Simulation summary

Within RPBE, an O vacancy near the interface of SiO2 on both polar faces of 4H-SiC (5.2 Å into the amorphous SiO2 from interface 1, the Si face, (0001), of 4H-SiC against SiO2, total charge 0, reaction: Si-Si + H2 → Si-H + H-Si) (remark: one path at one site in one model; not checked against measurements) is found to have a forward barrier of 2.23 eV, a reverse barrier of 2.91 eV and a reaction energy (final less initial state) of -0.68 eV.